DFT results

Pt substituting for Ru (next to 3 Sb and 6 U) in URuSb [P-62m] (1 in 9) was studied in DFT (r2SCAN), where its electronic density of states near the Fermi level (within about 0.4 eV) equals 0.873 states/eV per atom, its electron spin polarization in an energy window around EF equals 68.43 %, its total spin magnetic moment of the cell equals 21.27 Bohr magnetons and its maximum site-projected spin moment equals 2.360 Bohr magnetons.

Within DFT (r2SCAN), monoclinic IrLi2MgO4 [P2/m] is found to have an electronic density of states near the Fermi level (within about 0.4 eV) of 0.315 states/eV per atom, an electron spin polarization in an energy window around EF of -67.83 % and a maximum site-projected spin moment of 0.623 Bohr magnetons.